Nb₂LuTl₃O₈ [#164] by r²SCAN+rVV10 -> total magnetic moment per atom 0.0 Bohr magnetons per atom
Ta₂Cu₃Tl₃S₈ [#5] by r²SCAN+rVV10 -> total magnetic moment per atom 0.0 Bohr magnetons per atom
Mn₅Ni₂O₁₂ [#12] by GGA-PBE -> total magnetic moment per atom 0.3 Bohr magnetons per atom
Lu₆O₇S₂ [#164] by r²SCAN -> total magnetic moment per atom 0.0 Bohr magnetons per atom
ZrCuF₆ [#87] by r²SCAN (remark: the magnetic order is undecided) -> total magnetic moment per atom 0.0 Bohr magnetons per atom
ScTeI [#59] by r²SCAN+D3 -> total magnetic moment per atom 0.0 Bohr magnetons per atom
VOClF [Cc] by r²SCAN+U -> total magnetic moment per atom 0.0 Bohr magnetons per atom
GaLiRb₂F₆ [#187] by r²SCAN -> total magnetic moment per atom 0.0 Bohr magnetons per atom
PtPdI₄ [#15] by HSE06+D3 -> total magnetic moment per atom 0.0 Bohr magnetons per atom
GaTl₂LiF₆ [#225] by GGA-PBE -> total magnetic moment per atom 0.0 Bohr magnetons per atom
β-PdCl2 [R-3] by r²SCAN+rVV10 -> total magnetic moment per atom 0.0 Bohr magnetons per atom
ScNi5 [P6/mmm] by r²SCAN -> total magnetic moment per atom 0.3 Bohr magnetons per atom
rhombohedral UCaO₄ by r²SCAN+U -> total magnetic moment per atom 0.0 Bohr magnetons per atom
C14 Mg₂Y [#194] by r²SCAN -> total magnetic moment per atom 0.0 Bohr magnetons per atom
CoB2O4F2 [Cm] by r²SCAN+rVV10 -> total magnetic moment per atom 0.0 Bohr magnetons per atom
CdGeP₂ [#115] by r²SCAN -> total magnetic moment per atom 0.0 Bohr magnetons per atom
MnNbH₃ [#63] by r²SCAN -> total magnetic moment per atom 0.0 Bohr magnetons per atom
TiO₂ [#189] by GGA-PBE -> total magnetic moment per atom 0.0 Bohr magnetons per atom
OsCrNi₂O₆ [#146] by r²SCAN+U (remark: the magnetic order is undecided) -> total magnetic moment per atom 0.4 Bohr magnetons per atom
TlZn₂Pd₆Ni [#129] by r²SCAN -> total magnetic moment per atom 0.0 Bohr magnetons per atom
NaTa2O4Cl3 [I4/mmm] by r²SCAN+rVV10 -> total magnetic moment per atom 0.0 Bohr magnetons per atom
ZnNi₂B₂O₆ [#58] by r²SCAN+U -> total magnetic moment per atom 0.0 Bohr magnetons per atom
NiFeO3 [R-3] by r²SCAN+U (remark: the magnetic order is undecided) -> total magnetic moment per atom 0.4 Bohr magnetons per atom
BaLuAcHfO6 [R3] by r²SCAN -> total magnetic moment per atom 0.0 Bohr magnetons per atom
TeO₂ [#62] by r²SCAN+D4 -> total magnetic moment per atom 0.0 Bohr magnetons per atom
CuK₄As₂ [#166] by GGA-PBE -> total magnetic moment per atom 0.1 Bohr magnetons per atom
CsMgF3 [R-3m] by r²SCAN -> total magnetic moment per atom 0.0 Bohr magnetons per atom
OsGaSrO₅ [#15] by r²SCAN -> total magnetic moment per atom 0.0 Bohr magnetons per atom
Hg₂I₃Br [#160] by r²SCAN -> total magnetic moment per atom 0.0 Bohr magnetons per atom
Ba4Lu2Ti2O11 [R-3m] by HSE06 -> total magnetic moment per atom 0.0 Bohr magnetons per atom
NaOH·3H2O [Cm] by r²SCAN+rVV10 -> total magnetic moment per atom 0.0 Bohr magnetons per atom
CdCO₃ [#190] by r²SCAN -> total magnetic moment per atom 0.0 Bohr magnetons per atom